Simulation summary

## Sn4AlAg3Ca2 (space group P-4m2), neutral vacant Ag site (5-fold site), 30-atom supercell, referenced to the pure elements
optB88-vdW results
remark: doubtful: it includes the strain energy of another functional's geometry
defect formation energy: -0.28 eV

## WRuO5 (space group Pmma), neutral vacant O site (next to 2 Ru), 28-atom supercell
MS0 results
density of states within about 0.4 eV of the Fermi level: 0.353 states/eV per atom

## CuPtZr4 (space group I422)
DFT (r2SCAN) results
lattice constant a: 6.682 Å
lattice constant c: 5.280 Å
density: 8.785 g/cm³
mean distance to the nearest neighbour: 2.773 Å
shortest distance between two atoms: 2.640 Å

## CuYP (space group I41md), (110) face, thickness t = 6.9 Å
mTASK results
work function: 2.71 eV

## ordered LiBr0.5I0.5 (space group Cm), Cl substitutional on Br (site 1 of 2), sublattice concentration 1/12
hybrid DFT (HSE06) results
substitution energy: -0.39 eV

## RhRuTaGe, slab model of the (100) surface, with a thickness of about 8 Å
DFT (r2SCAN) results
work function: 4.59 eV

## RbCsC2O2 (space group Cmcm)
hybrid DFT (HSE06) results
volume: 20.6 Å³/atom

## Mo2Re2S5Te2Se (space group Pm)
HSE06+D3(BJ) results
density of states within about 0.4 eV of the Fermi level: 0.284 states/eV per atom
energy of mixing from Mo2Re2S5Te3 and Mo2Re2S5Se3 in the Pm structure: -7.101 meV/atom

## CuBa2O3 (space group Immm), La substitutional on Ba, sublattice concentration 1/10
hybrid DFT (HSE06) results
remark: doubtful: a missing or small moment may come from starting with too little spin, or none
substitution energy: -2.61 eV

## RuLa2SrO6 (space group R-3), neutral vacant La site, 30-atom supercell
DFT-PBEsol results
net spin moment of the cell: 9 μB
largest spin moment on one atom: 1.672 μB

## Ni5Fe3 (space group Cmmm)
optPBE-vdW results
density of states within about 0.4 eV of the Fermi level: 0.890 states/eV per atom
spin polarisation near the Fermi level: -49.04 %
largest spin moment on one atom: 2.671 μB

## Sn6NiPd3 (space group P21/c)
DFT-PBEsol results
density of states within about 0.4 eV of the Fermi level: 0.424 states/eV per atom

## LaScC (space group Pmmn), Y substituting for La, 1 in 12
r²SCAN+D3(BJ)-ATM results
density of states within about 0.4 eV of the Fermi level: 0.794 states/eV per atom

## InGa5N4As2 (space group Cm), neutral N-on-As antisite (next to 3 Ga and 1 In), 36-atom cell
mBEEF results
density of states within about 0.4 eV of the Fermi level: 0.035 states/eV per atom

## Al12W (space group Im-3), vanadium substitutional on W, sublattice concentration 1/4
DFT-PBEsol results
remark: doubtful
substitution energy: 0.04 eV

## Ca3PClBr2 (space group P4/mmm)
PBEsol+D3(BJ) results
energy of formation: -2.13 eV/atom

## In3Te4 (space group R-3m), Sn substituting for In (site 1 of 2), 1 in 12
r²SCAN+D3(BJ) results
remark: doubtful
substitution energy: 0.34 eV

## MnCd4S4Se (space group I-4)
DFT (r2SCAN) results
net moment: 0.50 μB/atom

## wolframite-type ScNbO4 (space group P2/c), Ba substituting for Nb, 1 in 4
DFT-PBEsol results
mean distance from the doped site to its 6 nearest neighbours: 2.658 Å
change in volume per atom: 1.006 %

## ZnTiN2 (zinc titanium nitride) (space group I-42d), neutral antisite Zn on the N sublattice, 40-atom supercell, referenced to the pure elements
DFT (r2SCAN) results
defect formation energy: 6.09 eV

## HfLi2TeO6 (space group R3), neutral vacant O site (4-fold site), 70-atom supercell
DFT (r2SCAN) results
mean outward shift of the defect site's first shell of neighbours: 0.138 Å
largest shift of a host atom: 0.337 Å

## TaHfN (space group P4/nmm)
r²SCAN+SOC results
volume: 14.1 Å³/atom

## Ni10Sc8YLa (space group I4/mmm)
DFT-PBEsol results
energy of formation: -0.44 eV/atom

## Zr5BSn3 (space group P63/mcm), neutral vacant Zr site (17-fold site), 36-atom supercell
DFT-PBEsol results
density of states within about 0.4 eV of the Fermi level: 0.654 states/eV per atom

## Pt3Si (space group Pnma), Au substitutional on Pt (10-fold site), doped with 8.33% gold
BLYP results
density of states within about 0.4 eV of the Fermi level: 0.330 states/eV per atom

## RuCo2Ni2Al5 (space group Amm2), (010) surface, 4.0 Å film
PET-OMat-S (machine-learned potential) results
surface energy: 1.96 J/m2

## In4Pd3Pt (space group R3)
mTASK results
density of states within about 0.4 eV of the Fermi level: 0.259 states/eV per atom

## Al6Ir5 (space group C2/m), Cd substitutional on Al (12-fold site), sublattice concentration 1/18
MACE-MPA-0 (machine-learned potential) results
substitution energy: 2.18 eV

## B2 IrSc (space group Pm-3m), neutral vacant Ir site, supercell of 32 atoms, under iridium-rich conditions
DFT (r2SCAN) results
defect formation energy: 2.07 eV

## Cu2TiSb (space group P4/mmm)
DFT (r2SCAN) results
lattice constant a: 3.907 Å
lattice constant c: 4.011 Å

## Mg5Sc3 (space group I4/mmm)
hybrid DFT (HSE06) results
remark: doubtful: it includes the strain energy of another functional's geometry
energy of formation: -0.04 eV/atom

## Sr2Ag5Ga3 (space group P-4m2)
BEEF-vdW results
density of states within about 0.4 eV of the Fermi level: 0.347 states/eV per atom